Calculated properties

Within DFT (LDA), orthorhombic FeB4 (under 7.5 GPa) is found to have a DOS within ~0.2 eV of E_F of 0.326 states/eV per atom.
Within PBE+D3(BJ), ordered Hf0.5Zr0.5SSe (space group #164) (+1% (0001) biaxial strain) is found to have a length of lattice vector a of 3.704 angstrom, a c lattice constant of 11.77 angstrom, a calculated density of 5.840 g cm⁻³, a mean nearest-neighbour distance of 2.619 angstrom, a d_min(S–first shell) of 2.559 angstrom and a longest S–neighbour distance in the first coordination sphere of 2.559 angstrom.
Within GFN1-xTB (tight binding), TiWS3Se (space group #156) is found to have a softest optical mode frequency at q = 0 (negative if unstable) of 15.96 cm⁻¹.
SrCeO3 (space group P3m1) (+2.4% biaxial strain in the (0001) plane) was studied in B3LYP, where its calculated smallest direct gap equals 3.597 eV.